DFT results

NaBeN (#129) was studied in r²SCAN, where its E_form equals -0.66 eV/atom. ordered Ta0.5Nb0.5NiB (#26) was studied in GGA-PBE, where its E_form equals -0.61 eV/atom. NaRuIrO6 (P312) was studied in r2SCAN+rVV10, where its E_form equals -1.08 eV/atom. LiSc2Ge2 (P4/mbm) was studied in r²SCAN, where its E_form equals -0.73 eV/atom. Within r²SCAN, CmBO3 (#36) is found to have an E_form of -3.09 eV/atom. Within r2SCAN+U, MnNpF6 (#148) is found to have an E_form of -3.59 eV/atom. Within HSE, TlYSe2 (#164) is found to have an E_form of -1.53 eV/atom. Sr3Ga4O9 (P-1) was studied in r²SCAN, where its E_form equals -2.55 eV/atom. Ag3Au2In5Se10 (#8) was studied in r2SCAN+rVV10, where its E_form equals -0.43 eV/atom. Al3O4F (#2) was studied in r2SCAN+rVV10, where its E_form equals -3.43 eV/atom. Within r²SCAN, V4Ru3Ge (#229) is found to have an E_form of -0.22 eV/atom. Within GGA-PBE, CoH (#194) is found to have an E_form of 0.05 eV/atom. ThOTe (#129) was studied in GGA-PBE, where its E_form equals -2.61 eV/atom. Li2FeMoO6 (#146) was studied in r²SCAN, where its E_form equals -1.95 eV/atom. Within rev-vdW-DF2, SCl8 (#1) is found to have an E_form of -0.26 eV/atom. Within r²SCAN, Cu2O(SeO4) (C2/m) is found to have an E_form of -0.65 eV/atom. Within r²SCAN, CaPd3P2 (#164) is found to have an E_form of -0.71 eV/atom. MnFeRh2Te2 (#115) was studied in r²SCAN, where its E_form equals -0.31 eV/atom. Within r²SCAN, Al2CrTe4 (#87) is found to have an E_form of -0.46 eV/atom. Within r2SCAN+U, Cr2Nb4O13 (#12) is found to have an E_form of -2.83 eV/atom. Within GGA-PBE, NpPd2 (#227) is found to have an E_form of -0.33 eV/atom. Cu2GaBS4 (#82) was studied in r²SCAN, where its E_form equals -0.57 eV/atom. Within r2SCAN+U, ZnNiCo3O8 (#160) is found to have an E_form of -1.11 eV/atom. Li3FeF6 (R-3) was studied in r²SCAN, where its E_form equals -2.94 eV/atom. LiCu4As2 (R-3m) was studied in r²SCAN, where its E_form equals -0.18 eV/atom. KB5C (#123) was studied in r²SCAN, where its E_form equals -0.14 eV/atom. La3Cu3Bi4 (I-43d) was studied in GGA-PBE, where its E_form equals -0.67 eV/atom. Within r2SCAN+U+rVV10, Sr2FeO3Br (I4mm) is found to have an E_form of -2.51 eV/atom. RbCr2Cl6 (#82) was studied in r2SCAN+U, where its E_form equals -1.50 eV/atom. Within r2SCAN+rVV10, CaP (P-62m) is found to have an E_form of -1.29 eV/atom. BaLu2S4 (#63) was studied in r2SCAN+rVV10, where its E_form equals -2.42 eV/atom. Within r²SCAN, Ba3PBr3 (#65) is found to have an E_form of -2.12 eV/atom.